DFT results

The (110) facet of Tl₃TaS₄ (space group #217) was studied in r²SCAN (remark: may be polar), where its specific surface energy equals 0.56 J/m2.

The (201̄) facet of Sr₂Co₂Ge₂N (space group #12) was studied in r²SCAN, where its specific surface energy equals 0.61 J/m2.

The (101̄) facet of MnPdO₄ (space group #14) was studied in r²SCAN, where its specific surface energy equals 1.47 J/m2.

The (010) facet of Cu₆Zn₂Ge (space group #63) was studied in r²SCAN, where its specific surface energy equals 1.05 J/m2.